Simulation summary

Tl2CrUS4 (space group P2/m) by r2SCAN => first-neighbor distance r(Cr–S) 2.52 Å, first-neighbor distance r(U–S) 2.68 Å, first-neighbor distance r(Tl–S) 3.18 Å
YPdZn (space group C2/m) by r2SCAN => real part of the relative permittivity at 633 nm -10, imaginary relative permittivity (2nk) at 633 nm 12
La₄SbAs₂S (space group Imma) by r2SCAN+rVV10 => Fermi-level density of states g(E_F) in the presence of SOC 0.29 per eV per atom
Cu₃P₂S₈ (space group P3̄m1) by r2SCAN+rVV10 => magnetization 0.13 T, spin polarization at the Fermi level -8 %
GaGe2Si (space group I-42d) by r2SCAN => R(450 nm) 30 %, R(550 nm) 19 %, R(633 nm) 22 %, R(650 nm) 27 %
Sr₈Al (space group I4/mmm) by r2SCAN => ħω_p (intraband, unscreened) 2.27 eV, lowest-energy plasmon 8.39 eV, quasi-static Q_LSPR (−ε_1/ε_2) at 633 nm 0.87, solar absorptance of an opaque sample 37 %, visible light transmittance of a 10 nm film 51 %, hyperbolic window width 0.00 eV
KDyMgBr6 (space group P-31c) by r2SCAN+rVV10 shifted to the HSE06 gap => n_∞ 1.76, high-frequency dielectric constant 3.11, n(589 nm) 1.80, Δn(λ → ∞) 0.019, optical birefringence at 589 nm 0.022, V_d 33
CuTaF6 (space group C2/m) by r2SCAN+rVV10 shifted to the HSE06 gap => refractive index along the b axis at 589 nm 1.61, refractive index n for 589 nm light polarised at 46° to the c axis 1.73, real part of the refractive index at 589 nm with the electric field 41° off the a axis 1.84
Cu3Ni2RhO6 (space group C2/m) by r2SCAN+U => first-neighbor distance r(Cu–O) 1.82 Å, first-neighbor distance r(Rh–O) 1.99 Å, first-neighbor distance r(Ni–O) 2.02 Å
Fe2Co4GaSi (space group R-3m) by r2SCAN => V_zz(Si) -0.43 ×10²¹ V/m², Si quadrupolar asymmetry parameter η_Q 0.00
plutonium trioxide (PuO₃) (space group Pm3̄m) by r2SCAN => volume per atom 17 Å3/atom
FeTiTe₃ (space group P2₁/m) by r2SCAN+rVV10 => ⟨q_Bader⟩(Fe) 0.54 e, ⟨q_Bader⟩(Ti) 1.47 e, ⟨q_Bader⟩(Te) -0.67 e